Simulation summary

GGA-PBEsol predicts that zinc at the coincidence-site-lattice interface between copper (111) and tantalum-terminated rock-salt TaN(111) (one solute atom per 0.72 nm², matched at 13:9 surface cells, rotated by 13.9°, TaN strained by -2.3% and -2.3%) (remark: the same calculation in r2SCAN missed its lab check; an idealized interface, with no sites tried inside the TaN; the partner has distorted; the conductor would break within itself first) has a Rice-Wang change in work of separation per solute atom, solute on the Cu fracture surface (negative if embrittling) of -0.19 eV.

RPBE predicts that F at the Σ5 (001) twist grain boundary in fcc Cu (one solute atom per 0.64 nm²) (remark: only its sign in r2SCAN was checked against measurements) has a Rice-Wang strengthening energy per solute atom (positive = strengthening, negative = embrittling), solute left at its as-cleaved site of -1.43 eV.

r2SCAN meta-GGA predicts that the Cu(111)/Si-terminated 3C-SiC(111) coincidence interface containing Au (one solute atom per 0.72 nm², matched at 13:9 surface cells, rotated by 13.9°, SiC strained by -1.4% and -1.4%) (remark: this method missed its lab check; an idealized interface, with no sites tried inside the SiC; the conductor would break within itself first; includes a transfer of charge that parted faces wouldn't have) has a change in Griffith work of interfacial separation per solute atom (Rice-Wang, negative if embrittling), solute on the SiC fracture surface of -0.14 eV and a change in interfacial work of separation ΔW_sep per area, solute on the SiC side after fracture of -0.03 J/m².

GGA-PBEsol gives Zr at a Hf site in the (100) twin boundary of the monoclinic HfO2 polymorph (charge 0, one solute atom per 1.10 nm²) (remark: not checked against measurements) a change in ideal work of separation per segregant atom, Rice-Wang thermodynamic model, segregant at its most favourable site on either fracture surface (negative if embrittling) of -0.16 eV.